HISS predicts that a (001) slab of YAgS2 (space group P-421m, tetragonal) (16.3 Å thick film) has an ionization energy of 6.05 eV.

DFT (PBEsol) predicts that Cd4AsSe2I (space group I-42m) has an elastic constant C33 of 56.50 GPa, an elastic constant C44 of 17.52 GPa, a Poisson's ratio (Hill average) of 0.366, a longitudinal speed of sound in a polycrystal of 3.298 km/s, a transverse speed of sound in a polycrystal of 1.517 km/s and an elastic Debye temperature of 163.3 K.